## fluorinated monoclinic HfO2(-111) with a surface F density of 18.3 × 10¹⁴ cm⁻², C atom (bonded to 2 C and F; one of 2 alike) of intact adsorbed hexafluorobutadiene, coverage 0.76 × 10¹⁴ cm⁻²
r2SCAN+rVV10 results
remark: the surface is metastable, as it has a lower form
smallest bond length d(C–C): 1.33 Å
longest C–C bond length: 1.43 Å
r(C-F): 1.35 Å
vertical position with respect to the top non-H surface atom prior to adsorption: 1.8 Å